bare (10-10) face of hexagonal wurtzite ZnO, ligand transfer O* + NbCl5 → O-NbCl4* + Cl*, which hands Cl to a top Zn atom (originally bonded to 3 O), 1.34 nm² cell by transition-state theory on ωB97M-V//r2SCAN+rVV10 (remark: not checked against measurements; a higher saddle may lie on the way) => log10 of the unimolecular rate constant in s⁻¹ at 150 °C, adsorbed state to transition state 10.9, log10 of the unimolecular rate constant in s⁻¹ at 250 °C, adsorbed state to transition state 11.3, log10 of the unimolecular rate constant in s⁻¹ at 350 °C, adsorbed state to transition state 11.6